DFT results

compound, symmetry, system, functional, calculated band gap [eV]
Sc₂SiGeO₇, Cm, biaxially strained by -1.5% in the (001) plane, HSE06, 6.54
AlBNAs, R3m, biaxially strained by -2% in the (112̄0) plane, LMBJ, 1.03
Cs2LiAlCl6, Fm-3m, at 0.5 GPa, GW (G0W0 from HSE06), 7.08
VAu₅, P2/m, biaxially strained by +0.75% in the (001) plane, PBEsol, 0.00
BaTe, Pm-3m, at 3 GPa, r2SCAN, 1.02
Pt₃SSe₅, R3, -, r2SCAN+D3(BJ), 0.00
LaAlPAs, Cm, -, evGW@r2SCAN, 0.72
Mg2Cd3Se3Te2, R3m, "-3.6% uniaxial strain along [0001], other dimensions held", HSE06, 1.36